Q: What does HSE06+D3(BJ) give for an O vacancy near the interface of amorphous Al2O3 on monolayer MoS2 (2.1 Å into the amorphous Al2O3 from interface 1, at a site bonded to 3 Al) (remark: one site in one model; one charge is only metastable; a nearby site is lower; a lower state of another sort isn't counted; includes a wider rearrangement of the stack; not converged with the cell's size; an unsure charge correction; a lower structure may be missing; this method missed its lab check; includes rebonding)?
A: The unrelaxed +1 → +2 transition level above the valence band of monolayer MoS₂ is -0.11 eV, the energy gained by relaxing the defect in charge state +2 from the geometry of charge state +1 is 3.17 eV and the ΔQ between the relaxed geometries of charge states +2 and +1 is 20.9 amu^½ Å.